Computed values

crystal	case	theory	remark	result
adsorbate-free Ru(0001)	surface Ru atom (bonded to 9 Ru, and to C of the adsorbate; level with the adsorbate-free surface's top heavy atom; one of 2 alike) beside intact adsorbed C2H2, at a coverage of 0.99/nm²	RPBE ΔSCF on r²SCAN+rVV10 geometries	-	ruthenium 3d5/2 electron binding energy below the Fermi level after calibration against a single experimental peak 279.75 eV; ΔBE(Ru 3d5/2) vs. the substrate peak -0.24 eV
pristine RuAl(110)	surface Ru atom (bonded to 6 Al and 4 Ru, and to F of the adsorbate; 0.1 Å above the adsorbate-free surface's top heavy atom) beside intact adsorbed CF3, at a coverage of 1.00/nm²	r²SCAN ΔSCF on r²SCAN+rVV10 geometries	its lab check passed, but had no case like this; its calibration, in a metal, may not carry over; at best metastable, as a reacted form is lower	ruthenium 3d5/2 electron binding energy below the Fermi level after calibration against a single experimental peak 278.61 eV